DFT results

Q: What does r²SCAN give for Ti-doped InGaZnO<sub>4</sub> (R3m, 11.1% of Zn sites substituted, 1.4×10²¹ cm⁻³) (crystal with Ga and Zn in separate layers, periodic array of neutral dopants, at the undoped r2SCAN lattice, no spin-orbit coupling) (remark: the same calculation in HSE06 missed its lab check; dopant states pin the Fermi level, so the carrier count is an estimate)?
A: The computed doping-induced change in the separation of the host-like conduction and valence band edges is 0.179 eV.

Task: estimate the LAK on r2SCAN+rVV10 geometries result for Ta-doped 2H-WSe<sub>2</sub> (P63/mmc, 12.5% of W sites substituted, 2.0×10²¹ cm⁻³) (bulk layered crystal, periodic array of neutral dopants, at the undoped r2SCAN+rVV10 lattice, no spin-orbit coupling) (remark: the same calculation in HSE06 missed its lab check).
Answer: computed doping-induced change in the separation of the host-like conduction and valence band edges -0.104 eV

Task: estimate the LAK on r2SCAN geometries result for β-Ga<sub>2</sub>O<sub>3</sub> (C2/m) with substitutional Tl_Ga at a concentration of 1.6×10²¹ cm⁻³ (4.17% of Ga sites) (periodic array of neutral dopants, site beside 6 O, at the undoped r2SCAN lattice, site symmetry m, no spin-orbit coupling) (remark: the same calculation in HSE06 missed its lab check).
Answer: computed doping-induced change in the separation of the host-like conduction and valence band edges -0.166 eV

Task: estimate the LAK on r2SCAN geometries result for In<sub>2</sub>O<sub>3</sub>:La (Ia-3, [La] = 9.5×10²⁰ cm⁻³, 3.12% of In sites) (periodic array of neutral dopants, site beside 6 O, at the undoped r2SCAN lattice, site symmetry 2, no spin-orbit coupling) (remark: the same calculation in HSE06 missed its lab check; another form is close in energy, and other methods may prefer it).
Answer: computed doping-induced change in the separation of the host-like conduction and valence band edges 0.136 eV